First-principles data

r²SCAN+rVV10 run on slab model of the monoclinic HfO2 (011) surface (P21/c, free-standing, 8 cation layers), biaxial strain ε = +3%, bare surfaces (remark: the same calculation in HSE06 missed its lab check; the k-mesh can miss a band edge) finished: ionisation potential from the bulk valence band maximum averaged over the two faces = 6.26 eV
one-shot HSE06 on r²SCAN+rVV10 orbitals and geometries run on a free-standing (101) film of 8 cation layers cut from polar orthorhombic (Pca21) ZrO2, polar axis c, with 2 × (O replaced by 2 F) on each face per 37 Å² cell (remark: this method missed its lab check; it may have no barrier to the lower form; only metastable; the k-mesh can miss a band edge) finished: ionisation potential from the bulk valence band maximum at the positively polarised face = 8.54 eV, bulk-based ionization potential (IP) of the negative polar face = 11.00 eV
r²SCAN+rVV10 run on slab model of the monoclinic Hf0.5Zr0.5O2 (-101) surface (P21/c, free-standing, 8 cation layers), alternating Hf/Zr layers, 2 substitution(s) of 2 F for one O per 35 Å² cell on each side (remark: not checked against measurements; the k-mesh can miss a band edge) finished: ionization energy averaged over both surfaces = 9.24 eV, mean electron affinity of the two faces = 4.85 eV, theoretical E_gap (counting any surface states) = 4.39 eV